crystal & case & functional & remark & mean phonon-defect scattering rate from the force-constant change alone (2 THz) [ns⁻¹] & mean phonon-defect scattering rate from the force-constant change alone (3 THz) [ns⁻¹] & mean phonon-defect scattering rate from the force-constant change alone (4 THz) [ns⁻¹] & mean phonon-defect scattering rate from the force-constant change alone (6 THz) [ns⁻¹] & mean phonon-defect scattering rate from the force-constant change alone (8 THz) [ns⁻¹] & mean phonon-defect scattering rate from the force-constant change alone (12 THz) [ns⁻¹] \\
\hline
zinc-blende silicon carbide & Pd dopant on a Si site, 1E20 defects/cc, defect charge +2, free-carrier scattering off & HSE06 (partly with r2SCAN force constants) + T-matrix and Boltzmann transport & the same calculation in r2SCAN missed its lab check on dopants that give free carriers; the defect's scattering is probably a little low; from a small supercell, whose images affect the defect strongly & 0.12 & 0.67 & 2.4 & 23 & 140 & 66 \\